Computed values

According to PBEsol, a sheet of SnPt2Se6 (biaxial strain ε∥ = +1%) has a mean distance to the closest neighbouring atom of 2.526 Å, a thickness d from the bottommost to the topmost atom of 2.977 Å, a minimum first-shell coordination distance d_min of Se of 2.500 Å and a longest Se bond length in the first coordination shell of 2.712 Å. According to PBE+D3(BJ), In8Te3Se3S2 (P3m1) (+2.4% strain along [1-100], no Poisson relaxation) has a mean distance to the closest neighbouring atom of 2.713 Å, a minimum first-shell coordination distance d_min of S of 2.600 Å and a longest S bond length in the first coordination shell of 2.620 Å. At the PBE level, Ba2TiTaO6 (P4/mmm) (cell parameters taken from Ba2HfTaO6) shows a mean distance to the closest neighbouring atom of 2.216 Å and a ⟨d⟩ from the Ti site to its 6 NNs of 2.097 Å. At the PBE level, BiIn3O6 (R3) (under biaxial strain of +2.4% in the (11-20) plane, other dimensions fixed) shows a mean distance to the closest neighbouring atom of 2.216 Å, a minimum first-shell coordination distance d_min of Bi of 2.355 Å and a longest Bi bond length in the first coordination shell of 2.489 Å. According to PBE, a sheet of HfSn2S4Se2 (-1.2% biaxial strain in its plane) has a mean distance to the closest neighbouring atom of 2.591 Å, a thickness d from the bottommost to the topmost atom of 3.244 Å, a minimum first-shell coordination distance d_min of Se of 2.677 Å and a longest Se bond length in the first coordination shell of 2.761 Å. According to PBEsol, HfO2 (P42/mnm) (cell parameters taken from TiO2) has a mean distance to the closest neighbouring atom of 1.946 Å and a ⟨d⟩ from the Hf site to its 6 NNs of 1.957 Å. According to PBE, AuCuSnBi (P3m1) (under biaxial strain of +2% in the (11-20) plane, other dimensions fixed) has a mean distance to the closest neighbouring atom of 2.775 Å, a minimum first-shell coordination distance d_min of Cu of 2.671 Å and a longest Cu bond length in the first coordination shell of 2.893 Å. According to PBE+D3(BJ), Sn3S5Se (Cm) (under +0.75% shear between [100] and [010]) has a mean distance to the closest neighbouring atom of 2.590 Å, a minimum first-shell coordination distance d_min of Sn of 2.564 Å and a longest Sn bond length in the first coordination shell of 2.701 Å. According to PBEsol, InGaAsBi (Cm) (on the lattice of InGaAsSb) has a mean distance to the closest neighbouring atom of 2.552 Å and a ⟨d⟩ from the Bi site to its 4 NNs of 2.757 Å. According to PBE, V6SnGe (Pm-3) (+3% biaxial strain in the (001) plane, other dimensions held) has a mean distance to the closest neighbouring atom of 2.452 Å, a minimum first-shell coordination distance d_min of V of 2.315 Å and a longest V bond length in the first coordination shell of 3.073 Å. At the PBEsol level, In2Ga5P7 (R3m) (+4.5% strain along [1-100], no Poisson relaxation) shows a mean distance to the closest neighbouring atom of 2.395 Å, a minimum first-shell coordination distance d_min of In of 2.503 Å and a longest In bond length in the first coordination shell of 2.560 Å. According to PBEsol, Fe2PCl (P3m1) (cell parameters taken from Co2PCl) has a mean distance to the closest neighbouring atom of 2.175 Å and a ⟨d⟩ from the Fe site to its 4 NNs of 2.219 Å. At the PBEsol level, Pb2TiSnO6 (Pmm2) (under +5.4% shear between [010] and [001]) shows a mean distance to the closest neighbouring atom of 2.038 Å, a minimum first-shell coordination distance d_min of O of 1.784 Å and a longest O bond length in the first coordination shell of 2.140 Å. According to PBE, β′-TaRu (+3.6% strain along [100], no Poisson relaxation) has a mean distance to the closest neighbouring atom of 2.788 Å, a minimum first-shell coordination distance d_min of Ru of 2.788 Å and a longest Ru bond length in the first coordination shell of 3.425 Å. According to PBEsol, ordered NaIn0.5Al0.5 (F-43m) (cell parameters taken from Na2InGa) has a mean distance to the closest neighbouring atom of 3.065 Å and a ⟨d⟩ from the Al site to its 8 NNs of 3.065 Å. At the PBEsol level, SrCaTi2O6 (P4mm) (cell parameters taken from SrPbTi2O6) shows a mean distance to the closest neighbouring atom of 2.032 Å and a ⟨d⟩ from the Ca site to its 12 NNs of 2.762 Å. At the PBEsol level, AuInSe2 (P3m1) (cell parameters taken from AuInS2) shows a mean distance to the closest neighbouring atom of 2.483 Å and a ⟨d⟩ from the Se site to its 4 NNs of 2.523 Å. According to PBE, a sheet of HfVSiGeTe8 has a mean distance to the closest neighbouring atom of 2.693 Å, a thickness d from the bottommost to the topmost atom of 7.208 Å, a lattice constant a of 3.961 Å, a b of 10.84 Å and a ⟨d⟩ from the V site to its 8 NNs of 2.841 Å. According to PBEsol, In2GaAs2Sb (P3m1) (under +5.4% shear between [1-100] and [0001]) has a mean distance to the closest neighbouring atom of 2.582 Å, a minimum first-shell coordination distance d_min of As of 2.470 Å and a longest As bond length in the first coordination shell of 2.649 Å. At the r2SCAN level, TaNbO5 (P2/m) (under +0.75% shear between [001] and [010]) shows a mean distance to the closest neighbouring atom of 1.936 Å, a minimum first-shell coordination distance d_min of Nb of 1.868 Å and a longest Nb bond length in the first coordination shell of 2.094 Å. According to PBEsol, SmSbTe (P4/nmm) (under +0.75% shear between [110] and [001]) has a mean distance to the closest neighbouring atom of 3.104 Å, a minimum first-shell coordination distance d_min of Te of 3.134 Å and a longest Te bond length in the first coordination shell of 3.241 Å. According to r2SCAN, Mg2Cu (P6222) (+2% strain along [1-100], no Poisson relaxation) has a mean distance to the closest neighbouring atom of 2.690 Å, a minimum first-shell coordination distance d_min of Cu of 2.610 Å and a longest Cu bond length in the first coordination shell of 2.746 Å. According to PBE, ordered Sn0.25Ge0.75O2 (C2/m) (cell parameters taken from SnSi3O8) has a mean distance to the closest neighbouring atom of 1.855 Å and a ⟨d⟩ from the Ge site to its 6 NNs of 1.857 Å. At the PBEsol level, Na6S5O (P31m) (under biaxial strain of -1.5% in the (0001) plane, other dimensions fixed) shows a mean distance to the closest neighbouring atom of 2.257 Å, a minimum first-shell coordination distance d_min of O of 1.713 Å and a longest O bond length in the first coordination shell of 1.713 Å. According to PBE, a sheet of Cd2ClBr3 has a mean distance to the closest neighbouring atom of 2.757 Å, a thickness d from the bottommost to the topmost atom of 3.322 Å, a lattice constant a of 4.020 Å, a b of 13.88 Å and a ⟨d⟩ from the Cd site to its 6 NNs of 2.781 Å. According to LDA, K2Te (Fm-3m) (+6.75% shear strain between [001] and [110]) has a mean distance to the closest neighbouring atom of 3.368 Å, a minimum first-shell coordination distance d_min of K of 3.368 Å and a longest K bond length in the first coordination shell of 3.481 Å. According to PBEsol, In4AsSb3 (Amm2) (on the lattice of Ga4AsSb3) has a mean distance to the closest neighbouring atom of 2.599 Å and a ⟨d⟩ from the In site to its 4 NNs of 2.645 Å. According to PBE, NiP2S4 (C2/m) (on the lattice of NiV2S4) has a mean distance to the closest neighbouring atom of 2.252 Å and a ⟨d⟩ from the P site to its 9 NNs of 2.655 Å. At the PBEsol level, ordered Ge0.5Si2.5N4 (Pm) (under biaxial strain of +2.25% in the (001) plane, other dimensions fixed) shows a mean distance to the closest neighbouring atom of 1.762 Å, a minimum first-shell coordination distance d_min of N of 1.735 Å and a longest N bond length in the first coordination shell of 1.859 Å. At the PBE level, BaCaNb2O6 (Amm2) (cell parameters taken from BaCaTi2O6) shows a mean distance to the closest neighbouring atom of 2.127 Å and a ⟨d⟩ from the Nb site to its 6 NNs of 1.991 Å. According to PBE, ordered AlAs0.5Sb0.5 (R3m) (under biaxial strain of +1.6% in the (0001) plane, other dimensions fixed) has a mean distance to the closest neighbouring atom of 2.564 Å, a minimum first-shell coordination distance d_min of Al of 2.501 Å and a longest Al bond length in the first coordination shell of 2.705 Å. At the PBEsol level, NiCdInZn (P4mm) (cell parameters taken from PtCdInZn) shows a mean distance to the closest neighbouring atom of 2.751 Å and a ⟨d⟩ from the Ni site to its 10 NNs of 2.844 Å.